First-principles data

* Mg4Sc5Rh in P4/mmm, (110) surface, 9.2 Å film: HSE06 hybrid DFT density of states within about 0.2 eV of the Fermi level 0.731 states/eV per atom
* HfZrCSb in P-3m1, (11-20) surface, 8.5 Å film: r²SCAN+SOC density of states within about 0.2 eV of the Fermi level 0.381 states/eV per atom
* monoclinic In3Mg8 in C2/m, (001) surface plane, 11.1 Å thick layer: mBEEF density of states within about 0.2 eV of the Fermi level 0.509 states/eV per atom
* tetragonal RhW in P4/mmm, (110) surface plane, 5.8 Å thick layer: r²SCAN+rVV10 density of states within about 0.2 eV of the Fermi level 0.996 states/eV per atom
* MgPd5Al4 in P4/mmm, (110) surface, 6.4 Å film: rev-vdW-DF2 density of states within about 0.2 eV of the Fermi level 0.360 states/eV per atom
* Au3Cu in Pmmn, (100) surface, 11.6 Å film: r2SCAN meta-GGA (remark: doubtful) density of states within about 0.2 eV of the Fermi level 0.293 states/eV per atom
* tetragonal Au2Y3Zn in P4/mmm, (110) surface plane, 12.6 Å thick layer: r2SCAN meta-GGA density of states within about 0.2 eV of the Fermi level 0.708 states/eV per atom
* tetragonal BaFMnP in P4/nmm, (100) surface plane, 7.9 Å thick layer: HSE06 hybrid DFT density of states within about 0.2 eV of the Fermi level 0.212 states/eV per atom, spin polarisation near the Fermi level 21.58 %, largest spin moment on one atom 4.133 μB
* inverse Heusler AlCoFe2, (110) surface plane, 6.0 Å thick layer: DFT (PBEsol) density of states within about 0.2 eV of the Fermi level 0.935 states/eV per atom, spin polarisation near the Fermi level -44.12 %, largest spin moment on one atom 2.580 μB
* cubic AlMo in Fd-3m, (110) surface plane, 4.4 Å thick layer: r²SCAN+D3(BJ)-ATM density of states within about 0.2 eV of the Fermi level 1.071 states/eV per atom
* MgV5Ru6, (001) film, about 13 Å thick ({110} on the underlying cubic axes), with Ni for the outermost Ru: AM05 density of states within about 0.2 eV of the Fermi level 1.119 states/eV per atom, spin polarisation near the Fermi level 31.01 %, largest spin moment on one atom 1.631 μB
* orthorhombic Sb4Se3Te3 in Immm, (010) surface plane, 9.1 Å thick layer: DFT-LDA density of states within about 0.2 eV of the Fermi level 0.551 states/eV per atom
* orthorhombic IrV11 in Immm, (001) surface plane, 18.7 Å thick layer: vdW-DF-C09 density of states within about 0.2 eV of the Fermi level 1.216 states/eV per atom
* TeZr3, (110) film, ~10 Å thick: r2SCAN meta-GGA density of states within about 0.2 eV of the Fermi level 1.002 states/eV per atom
* hexagonal Al3Hf3PdRh2 in P-62m: r²SCAN+SOC density of states within about 0.2 eV of the Fermi level 0.430 states/eV per atom
* YHfSb, (100) film, about 8 Å thick (on the ordered crystal's own axes), with Lu for the outermost Y: DFT (PBEsol) density of states within about 0.2 eV of the Fermi level 1.096 states/eV per atom